crystal  symmetry  system  method  remark  d_min(Zn-S) at the Zn core [Å]  max. Zn-S bond length, Zn core [Å]  homonuclear Zn-Zn bond length, Zn core [Å]
ZnS  F-43m, no. 216  Lomer edge dislocation, 1/2⟨110⟩(001) slip system, line along ⟨110⟩, most stable core structure found, dipole array with a core–core distance of 19 Å  r2SCAN meta-GGA  not checked against measurements; the crystal between the cell's cores is strongly sheared  2.21  2.53  2.28